First-principles data

Task: estimate the PBEsol on HSE06 geometries result for an O vacancy (charge 0; 2.6 Å into the amorphous SiO2 from the interface; nearest its centre are Si at 1.2 Å, Si at 1.5 Å and O at 2.1 Å) in a stack of SiO2 on Si(001) under 1.5% biaxial tension (remark: atoms' shifts narrowly missed their lab check; one small model of the interface).
Answer: initial-state Si 2p XPS shift produced by the defect at a single atomic site 1.2 Å from its center -0.14 eV, initial-state Si 2p XPS shift produced by the defect at a single atomic site 1.5 Å from its center -0.18 eV, initial-state O 1s XPS shift produced by the defect at a single atomic site 2.1 Å from its center 0.05 eV, initial-state contribution to the defect-induced O 1s binding-energy shift ΔEB, averaged over 2 atoms at a distance of 2.4 Å from the defect center 0.07 eV, initial-state O 1s XPS shift produced by the defect at a single atomic site 2.5 Å from its center -0.07 eV and initial-state contribution to the defect-induced O 1s binding-energy shift ΔEB, averaged over 2 atoms at a distance of 2.6 Å from the defect center -0.01 eV

Q: What does PBEsol on HSE06 geometries give for a Si dangling bond (backed by three Si) (charge 0; spin moment 1 μB; 0.7 Å into the Si from the Si/SiO2 interface at the channel's upper face; nearest its centre are Si at 0.0 Å, Si at 2.3 Å and Si at 2.3 Å) in a stack of HfO2/SiO2 doped with La on (001)-oriented Si (remark: atoms' shifts narrowly missed their lab check; one small model of the interface)?
A: The initial-state Si 2p XPS shift produced by the defect at a single atomic site 3.7 Å from its center is -0.02 eV, the initial-state contribution to the defect-induced Si 2p binding-energy shift ΔEB, averaged over 2 atoms at a distance of 3.8 Å from the defect center is -0.01 eV, the initial-state contribution to the defect-induced Si 2p binding-energy shift ΔEB, averaged over 3 atoms at a distance of 4.0 Å from the defect center is 0.01 eV and the initial-state contribution to the defect-induced Si 2p binding-energy shift ΔEB, averaged over 2 atoms at a distance of 4.1 Å from the defect center is 0.01 eV.